Computed values

Formula & Symmetry & System & Theory & Surface energy [J/m²] \\
\hline
AlCuLa$_{2}$O$_{6}$ & #14 & (100) surface plane & DFT-r2SCAN & 1.48 \\
Sc$_{2}$AuAgO$_{4}$ & #13 & (12$\bar{1}$) surface plane & r2SCAN+rVV10 & 1.03 \\
Si$_{9}$O$_{2}$N$_{6}$ & #4 & (103) surface plane & DFT-r2SCAN & 1.87 \\
Zn$_{3}$K$_{2}$Se$_{4}$ & #72 & (001) surface plane & DFT-r2SCAN & 0.26 \\